First-principles data

Crystal & Space group & Theory & Result \\
\hline
Cs3OsH7 & Fmm2 & r2SCAN shifted to the HSE06 gap & n(0) 1.87; electronic contribution to the dielectric constant 3.51; refractive index at 589 nm 1.93; optical birefringence (λ → ∞) 0.030; Δn(589 nm) 0.042; ν_d 22 \\
monoclinic C16H11BrO & Pc, no. 7 & r2SCAN+rVV10 shifted to the HSE06 gap & n(0) 1.95; electronic contribution to the dielectric constant 3.80; refractive index at 589 nm 2.10; optical birefringence (λ → ∞) 0.111; Δn(589 nm) 0.189; ν_d 6.1 \\
triclinic C19H10BrCl3O & P-1, no. 2 & r2SCAN+rVV10 shifted to the HSE06 gap & n(0) 1.89; electronic contribution to the dielectric constant 3.59; refractive index at 589 nm 1.98; optical birefringence (λ → ∞) 0.366; Δn(589 nm) 0.449; ν_d 12 \\
orthorhombic Gd3UO4Br4 & Amm2, no. 38 & r2SCAN+rVV10 shifted to the HSE06 gap & n(0) 2.09; electronic contribution to the dielectric constant 4.38; refractive index at 589 nm 2.23; optical birefringence (λ → ∞) 0.119; Δn(589 nm) 0.225; E_onset (direct absorption, α = 1/μm) 2.32 eV \\
monoclinic Cs2Hg2UCl6 & C2/m, no. 12 & r2SCAN+rVV10 shifted to the HSE06 gap & n(0) 1.80; electronic contribution to the dielectric constant 3.23; refractive index at 589 nm 1.83; optical birefringence (λ → ∞) 0.039; Δn(589 nm) 0.046; ν_d 29 \\
SrNi4P6 & C2/c & r2SCAN shifted to the HSE06 gap & n(0) 4.84; electronic contribution to the dielectric constant 23.4; refractive index at 589 nm 5.03; optical birefringence (λ → ∞) 0.168; Δn(589 nm) 0.862; E_onset (direct absorption, α = 1/μm) 0.70 eV \\
monoclinic K3H2I3 & C2/m, no. 12 & r2SCAN shifted to the HSE06 gap + spin-orbit coupling & n(0) 1.67; electronic contribution to the dielectric constant 2.78; refractive index at 589 nm 1.70; optical birefringence (λ → ∞) 0.030; Δn(589 nm) 0.032; ν_d 26 \\
monoclinic CsSr(N3)3 & C2/c, no. 15 & r2SCAN shifted to the HSE06 gap & n(0) 1.83; electronic contribution to the dielectric constant 3.36; refractive index at 589 nm 1.88; optical birefringence (λ → ∞) 0.598; Δn(589 nm) 0.656; ν_d 26 \\
triclinic C16H16CuO4 & P-1, no. 2 & r2SCAN+rVV10 shifted to the HSE06 gap & n(0) 1.75; electronic contribution to the dielectric constant 3.06; refractive index at 589 nm 1.79; optical birefringence (λ → ∞) 0.198; Δn(589 nm) 0.223; ν_d 23 \\
Cs2BaCl4 & Pbam & r2SCAN+rVV10 shifted to the HSE06 gap & n(0) 1.60; electronic contribution to the dielectric constant 2.57; refractive index at 589 nm 1.62; optical birefringence (λ → ∞) 0.011; Δn(589 nm) 0.011; ν_d 48 \\
triclinic C11H12OS2 & P-1, no. 2 & r2SCAN+rVV10 shifted to the HSE06 gap & n(0) 1.84; electronic contribution to the dielectric constant 3.37; refractive index at 589 nm 1.88; optical birefringence (λ → ∞) 0.270; Δn(589 nm) 0.305; ν_d 22 \\
tetragonal LiHgInF6 & P4_2nm, no. 102 & r2SCAN shifted to the HSE06 gap & n(0) 1.55; electronic contribution to the dielectric constant 2.40; refractive index at 589 nm 1.56; optical birefringence (λ → ∞) 0.027; Δn(589 nm) 0.028; ν_d 51 \\
BaWO2F4 & P2/c & r2SCAN shifted to the HSE06 gap & n(0) 1.69; electronic contribution to the dielectric constant 2.86; refractive index at 589 nm 1.71; optical birefringence (λ → ∞) 0.043; Δn(589 nm) 0.048; ν_d 47 \\
orthorhombic KTlPdBr4 & Pmmm, no. 47 & r2SCAN+rVV10 shifted to the HSE06 gap & n(0) 1.99; electronic contribution to the dielectric constant 3.96; refractive index at 589 nm 2.08; optical birefringence (λ → ∞) 0.254; Δn(589 nm) 0.326; E_onset (direct absorption, α = 1/μm) 3.14 eV \\
monoclinic C7H2ClF3O2 & P2_1/c, no. 14 & r2SCAN+rVV10 shifted to the HSE06 gap & n(0) 1.76; electronic contribution to the dielectric constant 3.09; refractive index at 589 nm 1.81; optical birefringence (λ → ∞) 0.491; Δn(589 nm) 0.555; ν_d 20 \\
tetragonal Ba2IBrF2 & P4mm, no. 99 & r2SCAN shifted to the HSE06 gap + spin-orbit coupling & n(0) 1.83; electronic contribution to the dielectric constant 3.36; refractive index at 589 nm 1.87; optical birefringence (λ → ∞) 0.020; Δn(589 nm) 0.022; ν_d 35 \\
TlCd3Cl7 & C2/m & r2SCAN+rVV10 shifted to the HSE06 gap & n(0) 1.96; electronic contribution to the dielectric constant 3.84; refractive index at 589 nm 2.01; optical birefringence (λ → ∞) 0.049; Δn(589 nm) 0.055; ν_d 28 \\
monoclinic Cs3La2DySe6 & C2/m, no. 12 & r2SCAN+rVV10 shifted to the HSE06 gap & n(0) 2.25; electronic contribution to the dielectric constant 5.06; refractive index at 589 nm 2.39; optical birefringence (λ → ∞) 0.082; Δn(589 nm) 0.113; ν_d 11 \\
cubic NbCoSn & F-43m, no. 216 & r2SCAN shifted to the HSE06 gap & n(0) 4.62; electronic contribution to the dielectric constant 21.4; refractive index at 589 nm 7.60; E_onset (direct absorption, α = 1/μm) 1.69 eV; computed onset–gap separation (E_onset − E_gap) 0.25 eV; E_onset (direct absorption, α = 10/μm) 1.91 eV \\
trigonal AgAsSe2 & P3m1, no. 156 & r2SCAN+rVV10 shifted to the HSE06 gap & n(0) 3.80; electronic contribution to the dielectric constant 14.5; refractive index at 589 nm 3.33; optical birefringence (λ → ∞) 0.842; Δn(589 nm) 0.434; E_onset (direct absorption, α = 1/μm) 0.65 eV \\
triclinic Hg2BrF2 & P-1, no. 2 & r2SCAN+rVV10 shifted to the HSE06 gap & n(0) 2.11; electronic contribution to the dielectric constant 4.46; refractive index at 589 nm 2.22; optical birefringence (λ → ∞) 0.203; Δn(589 nm) 0.254; ν_d 13 \\
La2GeAt2 & P-3m1 & r2SCAN shifted to the HSE06 gap + spin-orbit coupling & n(0) 3.47; electronic contribution to the dielectric constant 12.0; refractive index at 589 nm 2.44; optical birefringence (λ → ∞) 0.696; Δn(589 nm) 0.786; E_onset (direct absorption, α = 1/μm) 0.67 eV \\
triclinic C18H10Cl2O2S2 & P-1, no. 2 & r2SCAN+rVV10 shifted to the HSE06 gap & n(0) 2.11; electronic contribution to the dielectric constant 4.44; refractive index at 589 nm 2.01; optical birefringence (λ → ∞) 0.916; Δn(589 nm) 0.650; E_onset (direct absorption, α = 1/μm) 2.01 eV \\
Ba2PuO2(AsO4)2 & C2/m & r2SCAN shifted to the HSE06 gap & n(0) 1.77; electronic contribution to the dielectric constant 3.15; refractive index at 589 nm 1.80; optical birefringence (λ → ∞) 0.115; Δn(589 nm) 0.110; ν_d 35 \\